With r²SCAN, we obtain for tetragonal strontium magnesium tungstate ((001) biaxial strain, ε = -1%) an energy relative to the unstrained cell of 1.976 meV/atom and a mean in-plane stress, positive in tension of -2.598 GPa.
With PET-OMAD-S (machine-learned potential), we obtain for Al<sub>6</sub>N<sub>3</sub>PAs<sub>2</sub> (#8) (uniaxially strained by -4.5% along [001], zero transverse strain) an energy relative to the unstrained cell of 17.70 meV/atom and a uniaxial stress, positive in tension of -8.379 GPa.
Calculations on GeSi3O8 (C2/m) (-2.4% biaxial strain in the (001) plane) with PBE yield an energy relative to the unstrained cell of 15.02 meV/atom and a mean in-plane stress, positive in tension of -11.99 GPa.
Calculations on B2 HfRu (#221) ((110) biaxial strain, ε = -1%) with MACE-MPA-0 (machine-learned potential) yield an energy relative to the unstrained cell of 3.484 meV/atom and a mean in-plane stress, positive in tension of -3.309 GPa.
Calculations on hexagonal barium titanium oxide ((0001) biaxial strain, ε = -2%) with MACE-MPA-0 (machine-learned potential) yield an energy relative to the unstrained cell of 10.54 meV/atom and a mean in-plane stress, positive in tension of -6.446 GPa.
Calculations on Ca<sub>2</sub>AuAs (#225) ((110) biaxial strain, ε = -1.5%) with PBEsol yield an energy relative to the unstrained cell of 3.922 meV/atom and a mean in-plane stress, positive in tension of -1.832 GPa.
With PET-OMAD-S (machine-learned potential), we obtain for WMoO<sub>6</sub> (#35) (uniaxial strain ε = +3% along [001]) an energy relative to the unstrained cell of 3.388 meV/atom and a uniaxial stress, positive in tension of 2.432 GPa.
Calculations on ScNi<sub>6</sub>C<sub>2</sub>Te<sub>2</sub> (#6) ((100) biaxial strain, ε = +2.4%) with MACE-MPA-0 (machine-learned potential) yield an energy relative to the unstrained cell of 4.703 meV/atom and a mean in-plane stress, positive in tension of 2.083 GPa.